First-principles data

Compound & Space group & Theory & Result \\
\hline
LaHf$_{3}$As$_{4}$ & Pmmn & r²SCAN+rVV10 & density ρ 9.33 g cm⁻³; E$_{compound}$ − E$_{competing}$ phases 75 meV/atom; cohesive energy per atom 5.83 eV per atom; density of states at the Fermi level 0.37 per eV per atom \\
Zn$_{4}$SnO$_{5}$ & Pca2$_{1}$ & r²SCAN+rVV10 & density ρ 5.73 g cm⁻³; E$_{compound}$ − E$_{competing}$ phases 14 meV/atom; cohesive energy per atom 4.05 eV per atom \\